Task: estimate the r2SCAN result for L12 Cu₃Pt (remark: not checked against measurements).
Answer: total Fermi surface area, summed over both spins 34.7 Å⁻², average Fermi velocity 8.35 ×10⁵ m/s and g(E_F), electronic density of states per atom at the Fermi level 0.396 states/(eV atom)

Task: estimate the ωB97M-V/SMD//B3LYP-D4 result for the transition state in the aqueous cleavage of the Sn-N bond of Sn(OH)3-NHSn(OH)3 (a cluster model of the oxidised surface of a nitride of Sn) by water (3 further explicit waters, in pure water, hydrolysis; at this point: Sn-N breaks).
Answer: Wiberg bond index of the Sn–N bond to the leaving group 0.06, intrinsic atomic orbital partial charge on the central tin atom 1.97 e and partial charge on the leaving nitrogen from intrinsic atomic orbital analysis -0.99 e

Task: estimate the r²SCAN+rVV10 result for the reaction Si2H6(g) → Si2H5* + H* (dissociative adsorption) at the two atoms of one dimer (bare Si and bare Si) on Si₀.₇₅Ge₀.₂₅ (001) 2x1, clean, fully strained to Si, in-plane strain −1.0% (2.36 nm² cell) (remark: one random arrangement of the alloy).
Answer: product-state bond length of the newly formed Si–Si bond 2.34 Å and formed H-Si bond length in the final state (FS) 1.49 Å

Task: estimate the LAK on r²SCAN geometries result for a Ga atom (bonded to 5 O; 3.88 Å from the defect) at interstitial H (charge -1; as a hydroxyl; nearest metals Ga at 2.3 Å, In at 2.6 Å, Ga at 2.7 Å, In at 3.0 Å and Ga at 3.5 Å) in a-InGaO (In:Ga = 2:1) (remark: such values missed their lab check; a learned potential made the glass; it may ionize in a larger cell; metals trap two of the electrons, and in HSE06 such forms are almost never as stable as charge +1; includes a lasting rearrangement of the glass).
Answer: ⁷¹Ga quadrupole coupling constant (C_Q) -24.5 MHz

Task: estimate the RPBE on rescaled r²SCAN geometries result for a self-supporting film (orientation (111), thickness 1.76 nm) of cubic Rh (rhodium) (space group #225) (8 atomic layers, with 8 N atoms/nm² adsorbed in an ordered layer on the top face) (remark: not checked against measurements; for the clean film: the relaxation wasn't fully converged).
Answer: adsorption energy per N atom relative to ½ N₂ (negative = bound, no ZPE) 0.35 eV

Q: What does transition-state theory on optB88-vdW//r²SCAN+rVV10 (no better than guessing on published processes) give for the initial uptake of tricarbonyl(trimethylenemethane)ruthenium after the inhibitor butanethiol (100 Pa; a full layer wherever it stays) on disordered RuO2 layer on Ru(0001), with 3.8 OH per nm² (a model of ruthenium's native oxide) versus amorphous SiO2 with 4.1 OH per nm² (precursor at 10 Pa) (remark: r2SCAN+rVV10 missed its lab check on sticking probabilities; first steps on ideal surfaces, not a film's selectivity; one patch of a glass that a learned potential made; the limits are for a further step that takes 1 s or no time; the reference surface relaxed to a lower form; the slab has a lower form; this approach missed its lab check on selectivity; uptake on oxidised Ru may be too low)?
A: The lower bound on log₁₀(r_Ru,ox/r_SiO₂) for oxidized Ru at 250 °C is -11.1, the lower bound on log₁₀(r_Ru,ox/r_SiO₂) for oxidized Ru at 350 °C is -9.2, the upper limit of the common logarithm of the ratio of the uptake rate on oxidized ruthenium to that on SiO₂ at 250 °C is -8.8 and the upper limit of the common logarithm of the ratio of the uptake rate on oxidized ruthenium to that on SiO₂ at 350 °C is -5.3.

Task: estimate the rev-vdW-DF2 result for NH adsorbed on the bare (110) facet of W (coverage 0.88 per nm², intact).
Answer: d_min(N_ads-W_surf) 2.11 Å

Q: What does r²SCAN+rVV10 give for tetragonal (P42/nmc) HfO2 with Gd on 12.5% of the cation sites and Ta on 12.5% of the cation sites (stress-free, one quasi-random Hf24Gd4Ta4O64 cell) (remark: not checked against measurements; the tetragonal cell is distorted, and is tetragonal only on average)?
A: The Hill average of the bulk modulus, K_H is 209 GPa and the G_H is 61 GPa.